DFT results

crystal, symmetry, case, theory, remark, ionization energy [eV], measured
BeZn2S2Te, No. 44, "(010) slab, 5.9 Å film", PBE, -, 4.89, -
CdZnS2, -, "(11-20)-oriented film, about 8 Å thick (on the ordered crystal's own axes)", PBE, -, 6.12, -
zinc-blende CdTe, F-43m, "(110) surface, 11.4 Å film", vdW-DF, -, 5.23, "ionisation energy 5.78 eV ((110) face, photothreshold)"
orpiment (As2S3), -, "nanosheet, 1 layer", LDA, -, 6.08, -
Pb3SSeTe, P3m1, "(11-20) surface, 8.9 Å film", HSE06@PBE, -, 5.16, -
InGaSb2, No. 156, "(11-20) slab, 8.9 Å film", HSEsol, -, 5.19, -
In2Ga2PAs3, R3m, "(11-20) surface, 6.1 Å film", LDA, -, 5.23, -
alpha-Ga2O3, R-3c, "(0001) surface, 4.5 Å film", HSE06@PBE, -, 7.45, -
Ga4AlSb5, No. 160, "(11-20) slab, 6.6 Å film", PBE, -, 4.65, -
AlCl3, -, "neutral V_Cl in a sheet, 32-atom cell", r²SCAN, -, 5.21, -
YTaO4, No. 4, "(100) slab, 5.1 Å film", PBE, -, 6.88, -
BiSbTe3, No. 160, "nanosheet, 2 layers", r2SCAN+D3(BJ), doubtful, 4.95, -
InTe, No. 194, "nanosheet, 2 layers", PBE+D3(BJ), -, 5.05, -
Ge3C, No. 156, "(11-20) slab, 7.2 Å film", vdW-DF-cx, -, 4.64, -
ZnP2, -, "(001)-oriented film, about 14 Å thick, with Sb for the outermost P", revTPSS, -, 4.41, -
wurtzite LiBr, -, "(10-10) slab, 7.2 Å film", PBEsol, -, 7.14, -
CdGa4As4Se, No. 160, "(11-20) slab, 4.1 Å film", PBE, -, 5.33, -
MgO, No. 225, "(001) slab, 8.5 Å film", HSE06@PBE, -, 6.54, MgO (Fm-3m): ionisation energy 9.1 eV (UPS)
Cd2ZnTe3, No. 156, "(11-20) slab, 9.2 Å film", rev-vdW-DF2, -, 5.46, -
Mg5ZnO6, No. 12, "(100) slab, 13.6 Å film", PBE, -, 4.43, -
SnGeC2, -, nanosheet, HSE06, -, 5.08, -
InGaS2, No. 160, "nanosheet, 1 layer", HSE06@PBE, doubtful, 7.07, -
chalcopyrite CdSnAs2, I-42d, "(110) surface, 6.5 Å film", PBEsol, -, 4.98, -
Sr2CN2Cl2, C2/m, "(010) surface, 10.6 Å film", r2SCAN+D4, -, 4.83, -
InAlPAs, No. 160, "(11-20) slab, 16.3 Å film", PBE+D3(BJ), -, 4.87, -
TiVO4, No. 65, "(100) slab, 12.9 Å film", r²SCAN, -, 6.17, -
NaYS2, No. 166, "(11-20) slab, 8.0 Å film", BLYP, -, 4.53, -
PbSn3O4, Amm2, "sheet, 2 layers", HSEsol, doubtful, 5.53, -
orthorhombic LiGaS2, -, "(010) slab, 7.9 Å film", LDA, -, 6.54, -
SnGe3Se4, -, nanosheet, revTPSS, doubtful, 4.51, -
GaAlAs2, No. 31, "(100) slab, 12.2 Å film", PBE, -, 5.12, -
Al3BP4, No. 8, "(010) slab, 9.3 Å film", PBE+D3(BJ), -, 5.36, -